Computed values

crystal; space group; case; method; remark; result
WTlOBr4; #12; (100) plane strained biaxially by -0.8%; r2SCAN+rVV10; -; "longest Tl–neighbour distance in the first coordination sphere 3.346 Å; perpendicular strain ε_⊥ along the (100) normal 0.676 %"
KTlSeS; #46; under uniaxial strain of +2.25% in the [010] direction; r2SCAN; -; "longest Tl–neighbour distance in the first coordination sphere 2.689 Å; ⟨ε_⊥⟩ -0.373 %"
CsK2TlCl4; #10; (001) plane strained biaxially by +2.4%; r2SCAN; -; "longest Tl–neighbour distance in the first coordination sphere 3.310 Å; perpendicular strain ε_⊥ along the (001) normal -2.920 %"
Tl2ICl; #38; (001) plane strained biaxially by -0.5%; rVV10; doubtful; longest Tl–neighbour distance in the first coordination sphere 3.794 Å